Calculated properties

compound & symmetry & theory & shear modulus [GPa] & Young's modulus [GPa] & Poisson ratio & calculated density [g/cm³] & hydrostatic bulk modulus [GPa] & universal anisotropy index A^U & experiment \\
\hline
Sc4TiZn5 & P4/mmm & DFT (r2SCAN) & 50.7 & 127 & 0.26 & 5.16 & 87.4 & 1.8 & - \\
ScHf2Sb & Cmcm & DFT (r2SCAN) & 50.3 & 128 & 0.27 & 9.47 & 93.3 & 0.86 & - \\
Heusler Ir2MnAl & Fm-3m & DFT (r2SCAN) & 111 & 287 & 0.30 & 14.1 & 237 & 0.75 & - \\
NbMoIr2 & P4/mmm & DFT (r2SCAN) & 147 & 379 & 0.29 & 15.6 & 303 & 0.85 & - \\
TiNi6Zn & P4/mmm & DFT (r2SCAN) & 95.1 & 247 & 0.30 & 8.63 & 203 & 0.95 & - \\
C30H22Co2N4O10 & P-1 & r2SCAN+rVV10 & 8.8 & 23.0 & 0.31 & 1.86 & 18.1 & 2.4 & - \\
GdCuAl3 & I4mm & DFT (r2SCAN) & 55.1 & 138 & 0.25 & 5.49 & 92.4 & 0.45 & - \\
B2 BaS & - & r2SCAN+rVV10 & 26.8 & 68.7 & 0.28 & 5.08 & 52.2 & 2.5 & bulk modulus = 21.4 GPa (8-coordinate, high-pressure phase); BaS (Fm-3m): density = 4.25 g/cm³ \\